Calculated properties

| compound | symmetry | functional | bulk modulus [GPa] |
|---|---|---|---|
| Pt8Ru | P-31m | DFT-r2SCAN | 256 |